Simulation summary

formula; symmetry; measured; theory; bulk modulus [GPa]
Bi4O5Br2; P21; -; DFT-r2SCAN; 36
ScAuAl₄Ge₂; R3̄m; -; DFT-r2SCAN; 93
Mn₂FeReO₆; P2₁/c; -; r²SCAN+U; 153
ZrZnGe₂; P4/nmm; -; DFT-r2SCAN; 112
Li₄TaNb₃O₁₂; R3; -; DFT-r2SCAN; 121
Y₂Pt; Pnma; -; DFT-r2SCAN; 74
LaRh₆Ge₄; P6̄m2; -; DFT-r2SCAN; 190
Sc₃TaO₇; Cmcm; -; DFT-r2SCAN; 187
Al₂O₃; R3̄; Al2O3 (trigonal, R-3c): bulk modulus 253 GPa; DFT-r2SCAN; 210
MFM-300(V(IV)) (C₁₆H₆O₁₀V₂); -; -; r²SCAN+rVV10; 43
Mg8PdAu2; C2/m; -; DFT-r2SCAN; 62
TmMoO₄Br; P1̄; -; DFT-r2SCAN; 61